DFT results

When YNi2B2C (space group I4/mmm) (under +3% shear between [001] and [100]) is calculated with SevenNet-l3i5 (machine-learned potential), the E_strained − E_unstrained is 1.378 meV atom⁻¹ and the shear stress is 1.375 GPa.
When Y2Ta2Rh3 (space group R-3m) is calculated with BEEF-vdW, the electronic density of states near the Fermi level (within about 0.2 eV) is 0.860 states/eV per atom.
We ran MACE-MPA-0 (machine-learned potential) on In6GaSb7 (space group R3) and found that its Hill shear modulus is 18.64 GPa, its Young's modulus (Voigt–Reuss–Hill average) is 48.72 GPa, its c11 is 72.64 GPa, its c12 is 29.36 GPa, its c13 is 23.95 GPa and its c33 is 78.56 GPa.
When CoAgCu2 (space group P2/m) is calculated with MACE-MPA-0 (machine-learned potential), the formation energy from the elements is 0.27 eV atom⁻¹.
When BaPbMnO4 (space group I4mm) is calculated with MS-PBEl (remark: doubtful: it includes the strain energy of another functional's geometry), the formation energy from the elements is -1.85 eV atom⁻¹.
When CrPt6Au (space group P4/mmm) (AFM, alternating (110) planes) is calculated with PBEsol, the electronic density of states near the Fermi level (within about 0.4 eV) is 1.088 states/eV per atom and the largest atomic spin magnetic moment is 2.265 Bohr magnetons.
We ran r2SCAN+D3(BJ) on C12H24N2Te2 (space group P-1) and found that its calculated minimum direct energy gap is 1.155 eV.
We ran vdW-DF-cx on FeCo2Pd (space group P4/mmm) (on the lattice of FeCo2Ni) and found that its electronic density of states near the Fermi level (within about 0.2 eV) is 0.982 states/eV per atom, its ⟨vF⟩ is 3.110 10⁵ m/s, its spin polarization near the Fermi level is -31.75 % and its largest atomic spin magnetic moment is 2.526 Bohr magnetons.